{"compound": "gas-phase reaction CoCp2 + Si(NH2)4 → Co(NHSi(NH2)3)Cp + CpH", "system": "second reactant: a molecular model of an amino group; surface modeled: silicon nitride", "method": "transition-state theory with Eckart tunneling on ωB97M-V//ωB97X-D3(BJ)", "remark": "not checked against measurements; another of the model's groups binds in the highest saddle, which may lie too low; needs a change of spin, so may be far slower", "log10 of the rate constant in cm³ molecule⁻¹ s⁻¹ (100 °C, quartet path, high-pressure limit)": -26.4, "log10 of the rate constant in cm³ molecule⁻¹ s⁻¹ (200 °C, quartet path, high-pressure limit)": -23.8, "log10 of the rate constant in cm³ molecule⁻¹ s⁻¹ (300 °C, quartet path, high-pressure limit)": -22.2, "log10 of the rate constant in cm³ molecule⁻¹ s⁻¹ (400 °C, quartet path, high-pressure limit)": -20.9}
{"compound": "InGaZnO4 in the amorphous phase", "system": "O atom (bonded to 1 In, 1 Ga and 2 Zn at 1.91 to 2.26 Å), undefected host, quenched structure no. 2", "method": "HSE06 on r²SCAN geometries", "remark": "such values missed their lab check; a learned potential made the glass", "quadrupole coupling C_Q of ¹⁷O [MHz]": -2.49}
{"compound": "the reaction CH3C(CH2)CH3* → CH3C(CH)CH3* + H* on Ru(10-11)", "method": "r²SCAN+rVV10//rev-vdW-DF2", "remark": "not checked against measurements", "reaction energy (each species adsorbed separately) [eV]": -0.48}
{"compound": "rutile tin dioxide", "space_group": "P4_2/mnm, #136", "system": "N incorporated on the O sublattice neighboring a missing O atom (N_O–V_O), charge +2, spin 1/2, about C2v symmetry, nucleus: Sn with 4 O at 1.96 to 2.04 Å and 1 N at 2.07 Å, 2.07 Å from the atom with the most spin, mean of 2 alike", "method": "DFT-HSE06", "remark": "the isotropic part lacks core polarization", "principal ¹¹⁹Sn hyperfine value (smallest in size) [MHz]": 430, "principal ¹¹⁹Sn hyperfine value (middle in size) [MHz]": 430, "principal ¹¹⁹Sn hyperfine value (largest in size) [MHz]": 462}
{"compound": "dissociation of SiF2I2* into SiFI2* and F* on Si-terminated hexagonal MoSi2(10-11)", "method": "rev-vdW-DF2", "remark": "not checked against measurements; an adsorbate has partly split", "reaction energy (each species adsorbed separately) [eV]": -0.67}
{"compound": "hydrogen diffusion from below toward the W(110) surface", "system": "1.8 H nm⁻², initial state: lowest-energy site 2.15–4.3 Å deep, final state: lowest-energy site ≤ 2.15 Å deep", "method": "rev-vdW-DF2", "overall barrier (without zero-point energy) [eV]": 0.42, "zero-point correction to the barrier [eV]": -0.04, "rate prefactor (300 °C) [s⁻¹]": 1.1e+13}
{"compound": "baddeleyite-type hafnium oxide", "system": "Ag at an interstitial site (Ag_i), μ_tot(q = 0) = 1 μB, μ_tot(q = -1) = 0 μB", "method": "DD-r²SCAN", "remark": "one charge is never the lowest (negative U); such values missed their lab check", "relaxation energy (charge 0, from the geometry of charge -1) [eV]": 1.50, "relaxation energy (charge -1, from the geometry of charge 0) [eV]": 1.09}
{"compound": "Mo(110) slab with a p(2×1) array of O adatoms in threefold-coordinated hollows (½ monolayer)", "system": "C atom (bonded to 2 H and 2 C; one of 2 alike) of intact adsorbed (benzene)(1,3-cyclohexadiene)ruthenium, 0.89 nm⁻² coverage", "method": "RPBE ΔSCF on r²SCAN+rVV10 geometries", "remark": "its lab check passed, but had no case like this; partly dissociated, with a bond stretched by over 18%; at best metastable, as a reacted form is lower; the hole is probably overscreened in this small cell; a charge-transfer final state, so the main line may lie higher", "core-level C 1s binding energy (from the Fermi level, calibrated to one measured line) [eV]": 285.04}
{"compound": "gaseous [InBr3]2", "system": "name: indium tribromide dimer", "method": "binary-encounter-Bethe (BEB) theory on Hartree-Fock orbitals with an ωB97M-V threshold", "remark": "not checked against measurements", "electron-impact ionization rate coefficient (Maxwellian electrons, kT = 2 eV) [m³/s]": 7.1e-16, "electron-impact ionization rate coefficient (Maxwellian electrons, kT = 3 eV) [m³/s]": 6.4e-15, "electron-impact ionization rate coefficient (Maxwellian electrons, kT = 5 eV) [m³/s]": 4.3e-14, "electron-impact ionization rate coefficient (Maxwellian electrons, kT = 10 eV) [m³/s]": 2.2e-13}
{"compound": "fcc iridium", "space_group": "Fm-3m, #225", "system": "F diffusing interstitially, path: the lowest for long-range travel", "method": "DFT-r2SCAN", "migration barrier [eV]": 1.56}
{"compound": "amorphous SiO2 with a free OH density of 1.4 nm⁻²", "system": "etch step (*O)3Si(OH) + HF(g) → (*O)2SiF(OH) + *OH (HF breaking the Si-O back bond, with a neighbouring group of the surface as the proton's relay), at the Si atom initially coordinated to four O atoms at 1.62, 1.63, 1.65 and 1.66 Å, breaking the 1.63 Å bond, 1.45 nm² supercell", "method": "HSE06-D3(BJ)//r²SCAN+rVV10 with a ωB97M-V cluster correction", "remark": "not checked against measurements; one patch of a glass that a learned potential made; one site of one small amorphous model; other bonds change too; the surface is metastable, as it has a lower form", "reaction energy (from the separated reactants to the product) [eV]": -1.37}
{"compound": "an isolated pair of neutral F and Co atoms", "system": "lowest electronic state found, relative to the separate atoms", "method": "scalar-relativistic CCSD(T)", "remark": "not checked against measurements; less sure, as one determinant describes the pair poorly", "interaction energy (1.5 Å apart) [eV]": -2.907}
{"compound": "bare (100) face of TiN", "system": "reaction Ru(dmbd)(CO)3 → Ru(dmbd)(CO)2* + CO* (Ru(dmbd)(CO)3 = tricarbonyl(2,3-dimethylbutadiene)ruthenium) at a full inhibitor layer of trimethoxy(propyl)silane (bound by Si(nPr)(OMe)3 → SiC5H13O2* + CH3O*; 1.7 per nm²), 1.78 nm² supercell", "method": "r²SCAN+rVV10", "remark": "an unconfirmed saddle", "Bader charge of the reacting Ti atom at the transition state [e]": 1.84, "Bader charge of the reacting Ru atom at the transition state [e]": 0.74, "Bader charge of the reacting C atom at the transition state [e]": 1.04}
{"compound": "platinum (Pt)", "space_group": "Fm-3m, #225", "system": "O–vacancy complex, equilibrated vacancies, P_H2O = P_H2 = 1 bar, provided no compound phase forms", "method": "DFT-r2SCAN", "remark": "not checked against measurements; run without spin, though r2SCAN would give the crystal moments", "log10 of the solubility in O atoms per host atom (100 °C)": -46.7, "log10 of the solubility in O atoms per host atom (400 °C)": -26.4, "log10 of the solubility in O atoms per host atom (800 °C)": -16.9}
{"compound": "isolated system of one neutral magnesium atom and one neutral gold atom", "system": "lowest state found, referenced to the free atoms", "method": "scalar-relativistic ωB97M-V", "remark": "not checked against measurements", "interaction energy (0.6 Å apart) [eV]": 782.4, "interaction energy (0.7 Å apart) [eV]": 462.6, "interaction energy (0.8 Å apart) [eV]": 286.1, "interaction energy (0.9 Å apart) [eV]": 181.9, "interaction energy (1 Å apart) [eV]": 117.8, "interaction energy (1.1 Å apart) [eV]": 76.18}
{"compound": "Pca2₁ Hf0.5Zr0.5O2 with 6.25% Al on cation sites, compensated by vacancies on 1.56% of O sites", "system": "ε = +2% (biaxial), (111) film, Hf15Zr15Al2O63 SQS supercell, uniform P reversal, spacer and polar layers trading places", "method": "r²SCAN+rVV10", "remark": "this method missed its lab check; the saddle didn't fully converge; another path to the same state is lower; real films switch at far lower fields", "intrinsic coercive field from the path's steepest slope (forward) [MV/cm]": 10.5, "intrinsic coercive field from the path's steepest slope (backward) [MV/cm]": 6.6}
{"compound": "Pca2₁ Hf0.5Zr0.5O2 with 6.25% Ti on the cation sites", "system": "(111) film, ε_xx = ε_yy = -3%, single SQS cell (Hf15Zr15Ti2O64)", "method": "r²SCAN+rVV10", "mean Bader charge of Ti [e]": 2.35, "mean Bader charge of Hf [e]": 2.72, "mean Bader charge of Zr [e]": 2.68, "mean Bader charge of O [e]": -1.34}
{"compound": "amorphous Si3N4 with 4.3 NH2 and 4.3 NH per nm², carrying the product of Ru(tmm)(CO)3 → Ru(tmm)(CO)2* + CO", "system": "reaction Ru(tmm)(CO)2* + H2 → RuH(CO)2(tmm·H)* (and then RuC6H8O2 leaves to the gas), 1.16 nm² supercell", "method": "ωB97M-V//r²SCAN+rVV10", "remark": "not checked against measurements; its edge-sharing tetrahedra may be unusually reactive; one patch of a glass that a learned potential made; the slab has a lower form", "activation barrier (from the adsorbed state) [eV]": 1.05, "transition-state energy (relative to the separated reactants) [eV]": 0.94, "reaction energy (from the separated reactants to the adsorbed products, with the surface annealed) [eV]": -0.31, "reaction energy (from the separated reactants to the separated products, with the surface annealed) [eV]": 0.34, "desorption energy of the gaseous product [eV]": 0.65}
{"compound": "the reaction Ru(acac)2* + H* → Ru(acac)* + Hacac* on Ru/Si-terminated CsCl-type RuSi(110)", "system": "Hacac: acetylacetone (enol), acac: acetylacetonate", "method": "harmonic transition-state theory on optB88-vdW//rev-vdW-DF2", "remark": "the same calculation in rev-vdW-DF2 missed its lab check on barriers; the surface itself rearranges; the barrier may be too low, as DFT didn't follow the whole path; DFT didn't follow the whole path", "log10 of the forward rate constant in s⁻¹ (200 °C, per site at unit coverages)": 1.4, "log10 of the forward rate constant in s⁻¹ (300 °C, per site at unit coverages)": 3.6, "log10 of the forward rate constant in s⁻¹ (400 °C, per site at unit coverages)": 5.1, "log10 of the backward rate constant in s⁻¹ (300 °C, per site at unit coverages)": 8.8}
{"compound": "Cu2O(100) with 5.6 bridging OH/nm² (model of native copper oxide)", "system": "reaction O-H* + MoCl5 → O-MoCl4* + HCl at a full inhibitor layer of (dimethylamino)trimethylsilane (bound by SiMe3(NMe2) + H* → SiC3H9* + C2H7N; 2.8 per nm²), 1.43 nm² supercell, gas pressure 10 Pa", "method": "transition-state theory on rev-vdW-DF2//r²SCAN+rVV10", "remark": "not checked against measurements; an unconfirmed saddle; its electronic state is in doubt; the adsorbed precursor is ionized, so this holds only at about one per cell; with estimated vibrations", "log10 of the net rate per site in s⁻¹, ignoring competing reactions (250 °C)": -15.2, "log10 of the net rate per site in s⁻¹, ignoring competing reactions (400 °C)": -11.8, "log10 of the net rate per site in s⁻¹, ignoring competing reactions (550 °C)": -9.6}
{"compound": "HfO2/SiO2 on Si(001) (model 2)", "system": "mean line of the regular Si atoms inside the Si in a stack", "method": "HSE06 ΔSCF", "remark": "one small model of the interface", "core-level Si 2p binding energy (from the valence band maximum of Si, calibrated to one measured line) [eV]": 99.16}
{"compound": "extra O atom at an interstitial site in a stack of monoclinic HfO2(001) between TiN(111) electrodes", "system": "inside the monoclinic HfO2 film, 7.2 Å off the outer plane of electrode atoms at interface no. 1, 6.3×10¹³ defects per square centimeter", "method": "LAK", "remark": "one site in one model; the defect moves or rebonds away from this site", "number of Bader electrons that the electrode gains from the defect": -0.39, "Bader charge of the O atom [e]": -1.37}
{"compound": "gas-phase dissociative ionization e⁻ + LaH(vinyl)2 → LaH(vinyl) + C2H3⁺ + 2 e⁻", "method": "PBE0-D3(BJ)//ωB97X-D3(BJ)", "remark": "not checked against measurements", "thermochemical threshold energy at 0 K [eV]": 11.94}
{"compound": "dissociation of cyclo[CH2CH2CH2CHCH2CH2CHCH]* into COD* and H* on the Rh(211) surface", "system": "cod: 1,5-cyclooctadiene", "method": "rev-vdW-DF2", "remark": "this method missed its lab check", "activation barrier from the adsorbed reactant [eV]": 0.27}